Computed values

[DFT (PBEsol)] ruthenium oxide (space group P42/mnm, #136), at 6 GPa: density of states within about 0.2 eV of the Fermi energy = 0.543 states/eV per atom
[DFT (PBE)] TiW2CN2 (space group Amm2, #38) (remark: doubtful): density of states within about 0.2 eV of the Fermi energy = 0.063 states/eV per atom
[PBE+SOC] BaNi2As2 (space group C2/m), +1.6% biaxial strain in the (001) plane: density of states within about 0.2 eV of the Fermi energy = 0.712 states/eV per atom
[DFT (PBE)] Ru2Co2PtAl5 (space group P4mm, #99), +2.4% uniaxial strain along [001]: density of states within about 0.2 eV of the Fermi energy = 0.413 states/eV per atom, electron spin polarization in an energy window around EF = 7.18 %, largest local magnetic moment (spin contribution) = 0.363 μB, energy relative to the unstrained structure = 5.213 meV/atom, σ (uniaxial, tension positive) = 5.301 GPa
[DFT-LDA] ScBiFe2O6 (space group R3, #146), spins ferromagnetic: density of states within about 0.2 eV of the Fermi energy = 0.511 states/eV per atom, largest local magnetic moment (spin contribution) = 3.404 μB
[DFT (PBEsol)] Ti4ZnGeC2 (space group P-6m2), +1% biaxial strain in the (10-10) plane: density of states within about 0.2 eV of the Fermi energy = 0.509 states/eV per atom
[DFT (PBEsol)] Zn4SnSe5 (space group R-3m): density of states within about 0.2 eV of the Fermi energy = 0.114 states/eV per atom
[DFT-LDA] WMo3N4 (space group P-3m1), +2% uniaxial strain along [1-100], other dimensions held: density of states within about 0.2 eV of the Fermi energy = 0.439 states/eV per atom, energy relative to the unstrained structure = 6.842 meV/atom, σ (uniaxial, tension positive) = 12.24 GPa
[DFT (PBEsol)] SnGe (space group R-3m), +3% biaxial strain in the (0001) plane (remark: doubtful: the k-mesh, or the interpolation on it, may be too coarse): density of states within about 0.2 eV of the Fermi energy = 0.072 states/eV per atom
[DFT (PBEsol)] SrTiNi2P2 (space group R3m): density of states within about 0.2 eV of the Fermi energy = 0.388 states/eV per atom
[WC] Li4NiPdAs4 (space group C2/m, #12): density of states within about 0.2 eV of the Fermi energy = 0.195 states/eV per atom
[DFT (PBEsol)] AsRuO3 (space group R3m, #160), +1.6% biaxial strain in the (0001) plane, other dimensions held: density of states within about 0.2 eV of the Fermi energy = 0.634 states/eV per atom, energy relative to the unstrained structure = 6.684 meV/atom, average of the two in-plane principal stresses (tension taken as positive) = 5.003 GPa
[TPSS] ordered TaSi0.5Ge0.5 (space group Pmmm, #47): density of states within about 0.2 eV of the Fermi energy = 0.424 states/eV per atom, average Fermi velocity = 7.617 10⁵ m/s
[DFT (PBEsol)] HfNbN2 (space group P-6m2, #187), +2% uniaxial strain along [11-20]: density of states within about 0.2 eV of the Fermi energy = 0.359 states/eV per atom, average Fermi velocity = 4.616 10⁵ m/s, energy relative to the unstrained structure = 6.035 meV/atom, σ (uniaxial, tension positive) = 8.878 GPa
[DFT (PBEsol)] MgAuAl (space group F-43m, #216), on the lattice of LuAuAl: density of states within about 0.2 eV of the Fermi energy = 0.446 states/eV per atom, average Fermi velocity = 9.506 10⁵ m/s
[r2SCAN meta-GGA] ordered Ba0.5Sr0.5NbO3 (space group P4/mmm, #123), +4.5% shear strain between [110] and [001]: density of states within about 0.2 eV of the Fermi energy = 0.257 states/eV per atom, energy relative to the unstrained structure = 6.652 meV/atom, shear stress τ = 3.477 GPa
[DFT (PBEsol)] Ti5CN4 (space group R-3m, #166): density of states within about 0.2 eV of the Fermi energy = 0.377 states/eV per atom
[DFT-LDA] Hf3Nb2N5 (space group R-3m), at 3 GPa: density of states within about 0.2 eV of the Fermi energy = 0.314 states/eV per atom
[WC] AgNiCuBi (space group P3m1, #156), on the lattice of AgAuCuBi: density of states within about 0.2 eV of the Fermi energy = 0.486 states/eV per atom
[DFT (PBEsol)] ScSbGe2Te2 (space group P4mm), +1% biaxial strain in the (001) plane, other dimensions held (remark: doubtful): density of states within about 0.2 eV of the Fermi energy = 0.506 states/eV per atom
[RPBE] manganese monoantimonide (space group P63/mmc, #194): density of states within about 0.2 eV of the Fermi energy = 0.546 states/eV per atom, electron spin polarization in an energy window around EF = -4.65 %, largest local magnetic moment (spin contribution) = 3.561 μB; vs measured: ordered moment = 3.3 μB (NiAs type, powder, for Mn, 293 K, magnetic form factor extrapolated to zero scattering vector, neutron diffraction)
[DFT (PBEsol)] VSn2S6, atomically thin sheet (remark: doubtful): density of states within about 0.2 eV of the Fermi energy = 0.397 states/eV per atom
[DFT-LDA] delta-titanium dihydride (space group Fm-3m, #225): density of states within about 0.2 eV of the Fermi energy = 0.554 states/eV per atom, average Fermi velocity = 1.973 10⁵ m/s
[DFT (PBEsol)] Fe4CoPt2Ni (space group Amm2, #38): density of states within about 0.2 eV of the Fermi energy = 1.007 states/eV per atom, electron spin polarization in an energy window around EF = -46.28 %, largest local magnetic moment (spin contribution) = 2.636 μB